formula  method  remark  result
BN (110) (F-43m) with a CaO (100) (Fm-3m) overlayer  r2SCAN+rVV10 with HSE06 band edges  -  band offset VBM(CaO) − VBM(BN) 2.60 eV; band offset CBM(CaO) − CBM(BN) 2.12 eV
YScO3 (110) (Pnma) with a ZnO (10-10) (P63mc) overlayer  r2SCAN+rVV10 with HSE06 band edges  -  band offset VBM(ZnO) − VBM(YScO3) 1.26 eV; band offset CBM(ZnO) − CBM(YScO3) -2.52 eV
PbTi3O7 (100) (P21/m) with a CaF2 (110) (Fm-3m) overlayer, lattice match 3  r2SCAN+rVV10 with HSE06 band edges  -  band offset VBM(CaF2) − VBM(PbTi3O7) -3.67 eV; band offset CBM(CaF2) − CBM(PbTi3O7) 2.54 eV
SrZrO3 (010) (Pnma) with a BaSnO3 (100) (Pm-3m) overlayer  r2SCAN+rVV10 with HSE06 band edges  -  band offset VBM(BaSnO3) − VBM(SrZrO3) -0.0628 eV; band offset CBM(BaSnO3) − CBM(SrZrO3) -2.78 eV
R-3m NaErS2(10-14) on F-43m SiGe(110)  r2SCAN+rVV10 with HSE06 band edges  4f levels left out  band offset VBM(NaErS2) − VBM(SiGe) -2.53 eV; band offset CBM(NaErS2) − CBM(SiGe) -0.403 eV
ZrOS (100) (P213) with a NaBr (100) (Fm-3m) overlayer  r2SCAN+rVV10 with HSE06 band edges  -  band offset VBM(NaBr) − VBM(ZrOS) -1.46 eV; band offset CBM(NaBr) − CBM(ZrOS) 0.395 eV
InVO4 (001) (Cmcm) with a NaBr (110) (Fm-3m) overlayer  r2SCAN+rVV10 with HSE06 band edges  -  band offset VBM(NaBr) − VBM(InVO4) 0.868 eV; band offset CBM(NaBr) − CBM(InVO4) 1.56 eV
GaSb (110) (F-43m) with a FeSi (110) (P213) overlayer  r2SCAN+rVV10 with HSE06 band edges  -  band offset VBM(FeSi) − VBM(GaSb) -0.328 eV; band offset CBM(FeSi) − CBM(GaSb) 0.514 eV
BaI2 (100) (Pnma) with a RbI (100) (Fm-3m) overlayer  r2SCAN+rVV10 with HSE06 band edges  -  band offset VBM(RbI) − VBM(BaI2) -0.0620 eV; band offset CBM(RbI) − CBM(BaI2) 0.647 eV
ZrS2 (0001) (P-3m1) with a CaF2 (111) (Fm-3m) overlayer  r2SCAN+rVV10 with HSE06 band edges  -  band offset VBM(CaF2) − VBM(ZrS2) -2.74 eV; band offset CBM(CaF2) − CBM(ZrS2) 5.08 eV
Fm-3m LiI(110) on P-4m2 InGaAs2(100) [zincblende (110)]  r2SCAN+rVV10 with HSE06 band edges  -  band offset VBM(LiI) − VBM(InGaAs2) -1.55 eV; band offset CBM(LiI) − CBM(InGaAs2) 2.86 eV
KNbO3 (010) (Amm2) with a Si3N4 (10-10) (P63/m) overlayer  r2SCAN+rVV10 with HSE06 band edges  -  band offset VBM(Si3N4) − VBM(KNbO3) 1.64 eV; band offset CBM(Si3N4) − CBM(KNbO3) 4.14 eV
P-3m1 CaI2(0001) on Pnma SrCaGe(100)  r2SCAN+rVV10 with HSE06 band edges  -  band offset VBM(CaI2) − VBM(SrCaGe) -3.80 eV; band offset CBM(CaI2) − CBM(SrCaGe) -0.375 eV
InSe (0001) (P63/mmc) with a LaOCl (001) (P4/nmm) overlayer  r2SCAN+rVV10 with HSE06 band edges  -  band offset VBM(LaOCl) − VBM(InSe) -2.27 eV; band offset CBM(LaOCl) − CBM(InSe) 2.21 eV
Al2O3 (0001) (R-3c) with a CaO (100) (Fm-3m) overlayer  r2SCAN+rVV10 with HSE06 band edges  -  band offset VBM(CaO) − VBM(Al2O3) 1.95 eV; band offset CBM(CaO) − CBM(Al2O3) -0.935 eV
MoSe2 (0001) (P63/mmc) with a BaF2 (111) (Fm-3m) overlayer  r2SCAN+rVV10 with HSE06 band edges  -  band offset VBM(BaF2) − VBM(MoSe2) -3.57 eV; band offset CBM(BaF2) − CBM(MoSe2) 3.86 eV
Ba3V2O8 (0001) (R-3m) with a BaZrO3 (100) (Pm-3m) overlayer  r2SCAN+rVV10 with HSE06 band edges  -  band offset VBM(BaZrO3) − VBM(Ba3V2O8) 1.28 eV; band offset CBM(BaZrO3) − CBM(Ba3V2O8) 0.617 eV
YScO3 (001) (Pnma) with a NaCl (110) (Fm-3m) overlayer, lattice match 3  r2SCAN+rVV10 with HSE06 band edges  -  band offset VBM(NaCl) − VBM(YScO3) -1.31 eV; band offset CBM(NaCl) − CBM(YScO3) -0.932 eV
P2/c YTaO4(001) on Cmcm Ta3N5(110)  r2SCAN+rVV10 with HSE06 band edges  -  band offset VBM(YTaO4) − VBM(Ta3N5) -2.99 eV; band offset CBM(YTaO4) − CBM(Ta3N5) 0.405 eV
ZnF2 (110) (P42/mnm) with a BaF2 (110) (Fm-3m) overlayer  r2SCAN+rVV10 with HSE06 band edges  -  band offset VBM(BaF2) − VBM(ZnF2) 0.0543 eV; band offset CBM(BaF2) − CBM(ZnF2) 2.74 eV
LaAlO3 (10-14) (R-3c) with a CaTiO3 (100) (Pnma) overlayer  r2SCAN+rVV10 with HSE06 band edges  -  band offset VBM(CaTiO3) − VBM(LaAlO3) -0.356 eV; band offset CBM(CaTiO3) − CBM(LaAlO3) -1.67 eV
TeO3 (10-11) (R-3c) with a CdCl2 (0001) (R-3m) overlayer  r2SCAN+rVV10 with HSE06 band edges  -  band offset VBM(CdCl2) − VBM(TeO3) 0.922 eV; band offset CBM(CdCl2) − CBM(TeO3) 2.64 eV
Lu2SiO5 (10-1) (C2/c) with a MgF2 (110) (P42/mnm) overlayer  r2SCAN+rVV10 with HSE06 band edges  -  band offset VBM(MgF2) − VBM(Lu2SiO5) -2.26 eV; band offset CBM(MgF2) − CBM(Lu2SiO5) 0.857 eV
CsS (011) (Immm) with a HfO2 (111) (Fm-3m) overlayer  r2SCAN+rVV10 with HSE06 band edges  -  band offset VBM(HfO2) − VBM(CsS) -3.93 eV; band offset CBM(HfO2) − CBM(CsS) -1.20 eV